Calculated properties

formula  symmetry  functional  bulk elastic modulus [GPa]
MgSnF₄  P1̄, No. 2  r2SCAN meta-GGA  38
SrZr₄N₆  P2/m, No. 10  r2SCAN meta-GGA  148
Na₂InGaGe₄N₈  Pc, No. 7  r2SCAN+rVV10  157
Hf₂Al  P6₃/mmc, No. 194  r2SCAN meta-GGA  118